Computed values

- the third transition state in the aqueous cleavage of the Ge-Si bond of Ge(OH)2-Si on an edge of a ten-atom cage cut from silicon and capped with H, as on a (100) face, with Si elsewhere (a cluster model of SiGe) by HF2⁻, 3 further explicit waters, etchant at 1 mol/L, associative path; at this point: 3 H transfers: ωB97M-V/SMD//B3LYP-D4 IAO charge on the central Ge atom 1.37 e, IAO charge on the leaving Si -0.16 e
- fourth transition state in the aqueous cleavage of the Ge-Ge bond of Ge(OH)-Ge at a corner of a ten-atom cage cut from germanium and capped with H, as on a (111) face (a cluster model of germanium) by water, 3 further explicit waters, in pure water, associative path; at this point: H transfer: ωB97M-V/SMD//B3LYP-D4 IAO charge on the central Ge atom 0.88 e, IAO charge on the leaving Ge -0.18 e
- intermediate in the aqueous cleavage of the Ge-Ge bond of Ge(GeH3)(OH)2-GeH3 (a cluster model of germanium) by HF2⁻, 2 further explicit waters, etchant at 1 mol/L, direct path with no adduct; at this point: with the bond broken and a new group on the center: ωB97M-V/SMD//B3LYP-D4 IAO charge on the central Ge atom 1.40 e, IAO charge on the leaving Ge -0.38 e, bond order (Wiberg) of the new Ge–F linkage 0.60